Calculations on a Ga atom (bonded to 4 O; 3.85 Å from the defect) at an O vacancy (charge +2; the missing O was bonded to 2 In and 1 Ga; nearest metals In at 2.1 Å, In at 2.3 Å, Ga at 2.7 Å, Ga at 3.3 Å and Ga at 3.9 Å) in amorphous InGaZnO4 of low density (4.75 g/cm³) with r2SCAN meta-GGA (remark: not checked against measurements; a learned potential made the glass; without the cell's charged background, about 0.2 eV higher per unit of positive charge; with the core hole its sign may differ) yield a Ga 1s binding energy shift without final-state effects, relative to the Ga average in the defect-free film of 0.07 eV and an initial-state Ga 1s core-level shift (CLS) from the same atom's binding energy in the pristine structure of 0.04 eV.